{"formula": "gaseous BaI2", "xc": "PBE0-D3(BJ)", "permanent dipole moment [D]": 6.61, "HOMO energy level [eV]": -6.83, "calculated ε_LUMO − ε_HOMO [eV]": 4.75, "ZPE [kJ mol⁻¹]": 1.9, "standard entropy S° at 298 K [J/(mol K)]": 351, "wavenumber of the strongest IR-active mode in the harmonic approximation [1/cm]": 167}
{"formula": "dissociative ionization of gas-phase SiBrI by electron impact to give SiBr⁺ + I + 2e⁻", "xc": "ωB97M-V//ωB97X-D3(BJ)", "remark": "not checked against measurements", "thermochemical threshold at 0 K [eV]": 9.98}
{"formula": "the aqueous reaction H2O2 + Ta(O)(OH)2(NHTa(O)(OH)2) → Ta(O)(OH)2(NH2) + Ta(O)(OH)2(OOH)", "case": "undissociated molecules at 1 mol/L in pure water, no explicit solvent", "xc": "ωB97M-V/C-PCM//B3LYP-D4", "remark": "checked against only a few measurements", "change in Gibbs energy on reaction at 25 °C [kJ mol⁻¹]": -13.5}
{"formula": "single Cl2 molecule on suspended single-layer h-BN containing a one-ring, six-atom vacancy with 6 singly H-terminated edge atoms", "case": "bound by physisorption", "xc": "r2SCAN+rVV10", "remark": "the molecule can also react with the sheet", "center-of-mass height h_COM measured from the sheet midplane [Å]": 3.47, "in-plane radial distance r of the center of mass from the defect center [Å]": 2.05, "acute angle between the molecule's axis and the sheet's normal [degrees]": 16, "sum of the net atomic Bader charges in the molecule [e]": -0.10, "distance between the closest pair of molecule Cl and sheet N atoms [Å]": 2.66, "distance between the closest pair of molecule Cl and sheet B atoms [Å]": 3.14}
{"formula": "amorphous In-Ga-Zn oxide (In:Ga:Zn = 3:2:1)", "case": "O atom (bonded to 3 In and 1 Ga at 1.86 to 2.41 Å), defect-free, quenched sample 2", "xc": "HSE06 on r2SCAN geometries", "remark": "such values missed their lab check; a learned potential made the glass", "¹⁷O quadrupole coupling constant (C_Q) [MHz]": -3.12}
{"formula": "Si3Ge in the P-4m2 structure with 2.08% substitution of Si by Ga (7.5×10²⁰ cm⁻³)", "case": "ordered alloy, periodic array of neutral dopants, site beside 2 Si and 2 Ge, at the undoped r2SCAN lattice, site symmetry mm2, no spin-orbit coupling", "xc": "LAK on r2SCAN geometries", "remark": "not checked against measurements; another form is close in energy, and other methods may prefer it", "doping-induced valence band edge shift (aligned at the host cores) [eV]": 0.123, "unfolded weight at the valence band edge Ev [%]": 96, "atom-projected weight of Ga at the valence band edge EV [%]": 4.0, "host-core-aligned shift of the conduction band minimum (CBM) with doping [eV]": 0.060, "spectral weight retained by the conduction band edge [%]": 98, "proportion of the CBM wavefunction residing on Ga [%]": 1.0}
{"formula": "initially unpassivated aluminum (100) surface with hydrogen adsorbed to an areal density of 25.1 atoms/nm²", "case": "A = 1.27 nm² per surface cell", "xc": "r2SCAN+rVV10", "remark": "a rebuilt layer, which a real surface needn't reach", "number of cleaved back bonds in the supercell": 22}
{"formula": "step-and-terrace 4H-SiC(0001) surface, H-covered, with a step height of one bilayer", "case": "reaction SiH3(g) + H* → SiH4(g) (abstraction by a radical) at a surface C atom at a step's edge, lateral cell area of 2.62 nm²", "xc": "HSE06-D3(BJ)//r2SCAN+rVV10", "remark": "r2SCAN+rVV10 missed its lab check on barriers; a barrierless path may exist", "activation barrier from the adsorbed state [eV]": 0.69, "apparent barrier referenced to separated reactants [eV]": 0.35, "Eb,rev referenced to the adsorbed products [eV]": 0.16, "effective energy barrier including the desorption step (largest climb from any state to any later state) [eV]": 0.84}